{"compound": "orthorhombic MgCl₂ (anhydrous magnesium chloride)", "space_group": "Pnma", "method": "r²SCAN+rVV10", "E_form [eV per atom]": -2.22, "experiment": "MgCl2 (R-3m): formation enthalpy = -642 kJ/mol (standard enthalpy, from Born-Haber cycle data)"}
{"compound": "trigonal RbGaSbH", "space_group": "P3m1", "method": "HSE06", "E_form [eV per atom]": -0.38}
{"compound": "rhombohedral Sr₂BiAlO₆", "space_group": "R3̄", "method": "rev-vdW-DF2", "E_form [eV per atom]": -2.44}
{"compound": "monoclinic NaAsH₂", "space_group": "C2", "method": "r²SCAN+rVV10", "E_form [eV per atom]": -0.20}